Q: What does DFT (LDA) give for Ruddlesden-Popper Sr4Ti3O10 with 1 La for Sr and 1 Na for Sr in 2 formula units (lowest arrangement found, stress-free, space group P1, the ideal Ruddlesden-Popper cell's axes a ≤ b) (remark: the same calculation in PBEsol on the r2SCAN+rVV10 structure missed its lab check; the Ruddlesden-Popper cell can't hold tilts that may lower it)?
A: The high-frequency dielectric constant along a is 5.67, the ion-clamped dielectric constant along b is 5.70 and the high-frequency dielectric constant along c is 5.31.

Q: What does DFT (PBEsol) give for the sodium–vacancy complex (NaCa–VCa) in CaF2 (calcium fluoride) (space group #225) (in the lowest-energy configuration along its migration path) (remark: the pair may not be bound; not checked against measurements)?
A: The charge-state -3 relaxation volume, Fermi level pinned to the valence band edge is 25.1 Å^3 and the relaxation volume (charge state -3, electron reservoir at the CBM) is -7.3 Å^3.

Task: estimate the B3LYP-D4/C-PCM result for TS3 for Si–Ge bond cleavage in SiH2(OH)-GeH3 (SiGe cluster model) by aqueous NH2O⁻ (3 further explicit waters, etchant at 1 mol/L, associative path; at this point: H transfer).
Answer: length of the Si–Ge bond to the leaving group 4.106 angstrom and imag. freq. (abs. value) 1365 cm^-1

Q: What does r2SCAN+rVV10 give for a shorted capacitor of wurtzite Al0.67Sc0.33N (0001) on W(110) and under Al(111) (8 cation planes thick, ordered alloy with zigzag chains of the rarer cation, bcc W and fcc Al strained to fit the film, abrupt single-domain model, polarized away from the top interface) (remark: the same calculation in HSE06 missed its lab check; an electrode reconstructed)?
A: The n-type SBH (polarization away from the interface) is 1.00 eV, the electron Schottky barrier height with polarization pointing toward the interface is 1.49 eV, the hole Schottky barrier height with polarization pointing away from the interface is 2.41 eV and the hole barrier Φh at the interface with positive bound polarization charge is 1.92 eV.

Task: estimate the DFT (r2SCAN) result for a Zn atom (bonded to 4 O; 3.82 Å from the defect) at interstitial H (charge -1; as a hydroxyl; nearest metals Zn at 2.3 Å, Zn at 2.5 Å, Zn at 2.7 Å, In at 2.7 Å and In at 2.7 Å) in amorphous InZnO_x (In/Zn = 1/3) (remark: such values missed their lab check; a learned potential made the glass; it may ionize in a larger cell; metals trap two of the electrons, and in HSE06 such forms are almost never as stable as charge +1).
Answer: ⁶⁷Zn quadrupole coupling C_Q (eQV_zz/h) 19.8 MHz and quadrupolar asymmetry parameter ηQ 0.56

Task: estimate the r2SCAN+rVV10 result for a surface Hf atom (bonded to 6 O, and to F of the adsorbate; 1.3 Å below the adsorbate-free surface's top heavy atom; one of 4 alike) beside the adsorbed product of the step WF6 → WF5* + F* on bare monoclinic HfO2(-111) (coverage 0.76 per nm²) (remark: the product may have lower forms).
Answer: shortest Hf–O bond length 2.04 angstrom, longest Hf–O bond length 2.19 angstrom and interatomic distance of the Hf-F bond (substrate to adsorbate) 2.07 angstrom

Q: What does CCSD(T)//ωB97X-D3(BJ) give for the gas-phase protolysis TaBr4Cl + HCl → TaBr3Cl2 + HBr (remark: the same calculation in ωB97M-V missed its lab check on transition metals' reaction enthalpies)?
A: The enthalpy of reaction at 298 K is -0.7 kJ/mol.

Q: What does harmonic transition-state theory on rev-vdW-DF2 give for breakdown of SiH3CH3 already adsorbed on Co/Si-terminated CoSi2(110) into CH3* and SiH3* (remark: this method missed its lab check on barriers; it probably has a faster way to split; only an estimate, as no saddle converged)?
A: The log10 of the forward rate coefficient in s⁻¹ at 200 °C is 4.2, the log10 of the forward rate coefficient in s⁻¹ at 300 °C is 5.4, the log10 of the forward rate coefficient in s⁻¹ at 400 °C is 6.1, the common logarithm of the rate constant of the back reaction in s⁻¹ per site, at 300 °C and unit coverages is 0.5 and the log10 of the reactive sticking coefficient at 300 °C is -6.8.

Q: What does hybrid DFT (HSE06) give for the boron–carbon complex (B(Si)–C(i)) in 4H-silicon carbide (space group #186) (charge-state-specific ground-state geometry) (remark: its two charges lie on unlike sites or axes; not checked against measurements)?
A: The (0/1-) thermodynamic transition level above the valence band edge is 2.68 eV, the pressure coefficient of the (0/-1) charge transition level with respect to the valence band edge is -5 meV/GPa and the pressure coefficient of the energy separation from the (0/-1) level up to the CBM is 7 meV/GPa.

Q: What does LC-ωPBE-D3(BJ)/SMD//B3LYP-D4 give for the Si-C bond-breaking step in wet etching of low-k SiCOH (modeled by the Si(OH)3-CH3 cluster) by aqueous OH⁻ (1 M etchant, no further explicit water, associative path) (remark: this method missed its lab check; with so few waters the separated reactants lie too high, so the etchant seems too reactive)?
A: The ΔGRC relative to isolated reactants (T = 25 °C) is -40.1 kJ/mol, the G(TS1) − G(separated reactants) for Si–O formation at 25 °C is 20.3 kJ/mol, the Gibbs free energy of the intermediate (adduct) relative to the separated reactants at 25 °C is -5.1 kJ/mol, the free energy of the second transition state (Si–C bond breaking and hydrogen transfer) relative to the isolated reactants at 25 °C is 82.9 kJ/mol and the G_rel of the product complex (25 °C, reference: infinitely separated reactants) is -120.8 kJ/mol.

Task: estimate the rev-vdW-DF2//r2SCAN+rVV10 result for the removal of one surface atom as GeCl2(g) on Ge(100) 2×1 with both atoms of every dimer bearing one H, and Cl in place of 6.3 H per nm² (A = 1.28 nm² per surface cell) (remark: not checked against measurements; an upper bound).
Answer: removal energy of the most easily removed site found, with surface species providing any ligands 2.63 eV

Q: What does r2SCAN+rVV10 with HSE06 band edges + a hydrogenic model with r2SCAN's band mass give for potassium at an interstitial site (K(i)) in tellurium-I (remark: an unsure finite-size correction; a lower state may be missing; spin-orbit coupling matters here, and is left out; this method missed its lab check)?
A: The (1+/0) thermodynamic transition level above the valence band edge is 0.61 eV and the (1+/0) thermodynamic transition level below the conduction band edge is 0.00 eV.